DFT results

Y₆GaS₄ in #63; DFT-PBEsol; shear modulus: 40 GPa; Young's modulus: 105 GPa
o-CsCu₅S₃; r²SCAN+rVV10; shear modulus: 20 GPa; Young's modulus: 52 GPa
Ca₂NiO₃Br in #129; r²SCAN+U+rVV10; shear modulus: 37 GPa; Young's modulus: 91 GPa
Bi₅Cu₄S₁₀ in #12; r²SCAN+rVV10; shear modulus: 23 GPa; Young's modulus: 60 GPa
Ca₂VO₄ in #139; r²SCAN+U; shear modulus: 81 GPa; Young's modulus: 207 GPa
GaAl₃As₄ in #121; r²SCAN+rVV10; shear modulus: 45 GPa; Young's modulus: 113 GPa
Y₆Co₂In in #71; DFT-PBEsol; shear modulus: 32 GPa; Young's modulus: 83 GPa
Hf₃Ta₂Ge₃ in #193; DFT (r2SCAN); shear modulus: 70 GPa; Young's modulus: 183 GPa
RhGeTe4 in P2/m; r²SCAN+rVV10; shear modulus: 31 GPa; Young's modulus: 79 GPa
Mn24SnSi7O32F16 in Cm; r²SCAN+U; shear modulus: 41 GPa; Young's modulus: 109 GPa
Ba2LaCu3O7 in Pmmm; DFT (r2SCAN); shear modulus: 62 GPa; Young's modulus: 160 GPa
cubic Ti₃Sb; DFT (r2SCAN); shear modulus: 64 GPa; Young's modulus: 164 GPa
CaAlGe₂ in #164; DFT (r2SCAN); shear modulus: 41 GPa; Young's modulus: 100 GPa
Sc₃Al₅O₁₂ in #230; DFT (r2SCAN); shear modulus: 112 GPa; Young's modulus: 282 GPa
NaCl-type CaSe; DFT (r2SCAN); shear modulus: 36 GPa; Young's modulus: 88 GPa
Hf₃Cu₄Ge₂ in #189; DFT (r2SCAN); shear modulus: 83 GPa; Young's modulus: 210 GPa
Mg₅Te₄S in #82; r²SCAN+rVV10; shear modulus: 14 GPa; Young's modulus: 39 GPa
U₂NiC₃ in #62; DFT (r2SCAN); shear modulus: 88 GPa; Young's modulus: 225 GPa
La₃Ni₄Ga₄ in #217; DFT (r2SCAN); shear modulus: 39 GPa; Young's modulus: 104 GPa
LiMgBO₃ in #174; r²SCAN+U; shear modulus: 31.7 GPa; Young's modulus: 86.6 GPa
Fe5Al4 in I4/mmm; DFT (r2SCAN); shear modulus: 62 GPa; Young's modulus: 161 GPa
CaLaSn₂ in #59; DFT (r2SCAN); shear modulus: 31 GPa; Young's modulus: 77 GPa
NaCd in Fd-3m; DFT (r2SCAN); shear modulus: 11 GPa; Young's modulus: 30 GPa
Ba₂VO₄ in #14; r²SCAN+U; shear modulus: 33 GPa; Young's modulus: 85 GPa